Simulation summary

Calculations on a Mn-on-Zr substitution (MnZr) in ZrO2 [Pca2_1] with DFT-r2SCAN (remark: this charge state isn't settled) yield a shortest Mn–O bond length, q = +3 of 1.63 angstrom, an off-center displacement of Mn (charge state +3) of 0.27 angstrom, a shortest Mn–O bond length, q = +1 of 1.88 angstrom and an off-center displacement of Mn (charge state +1) of 0.38 angstrom.

Calculations on a Mn interstitial (Mn_i) in α-Al2O3 [R-3c] with DFT-HSE06 yield a shortest Mn–O bond length, q = +4 of 1.85 angstrom, a shortest Mn–O bond length, q = +3 of 1.90 angstrom, a shortest Mn–O bond length, q = +2 of 2.02 angstrom, a shortest Mn–O bond length, q = +1 of 2.02 angstrom and a shortest Mn–O bond length, q = -2 of 2.10 angstrom.